Simulation summary

crystal	system	method	remark	typical dNN(W–W) [Å]	typical W→N NN distance [Å]	typical W→Ru NN distance [Å]	typical dNN(N–N) [Å]	typical N→Ru NN distance [Å]	typical dNN(Ru–Ru) [Å]
Ru60W15N25 in the amorphous state	prepared by the melt-quenching technique	PBEsol	a learned potential made the glass	3.03	2.00	2.58	2.70	1.98	2.55